Q: What does r²SCAN+D3 give for hexagonal In₂SrAs₂ (space group P6₃/mmc, no. 194)?
A: The stiffness matrix element C33 is 98.2 GPa, the stiffness matrix element C44 is 31.4 GPa and the stiffness matrix element C66 is 35.3 GPa.